Compound & Symmetry & Functional & Heat of formation [eV per atom] \\
\hline
Zn4MnO5 & I-4m2, no. 119 & r2SCAN+U & -1.75 \\
K7PuB48 & Pm-3m, no. 221 & DFT (r2SCAN) & -0.15 \\